First-principles data

TaNb2P3 (C2) | r²SCAN+rVV10 (remark: doubtful: it includes the strain energy of another functional's geometry) | energy of formation -1.09 eV/atom
Tl2ClI (R-3m), on the lattice of K2ClI | GGA-PBE | calculated smallest direct gap 1.755 eV
orthorhombic B2Os (Pmmn, No. 59), at 8 gigapascals | SCAN | density of states within about 0.2 eV of the Fermi level 0.178 states/eV per atom
monoclinic Ge4NiPd3 (Pm, No. 6) | MACE-MPA-0 (machine-learned potential) (remark: without LO-TO splitting) | top optical phonon 224 cm-1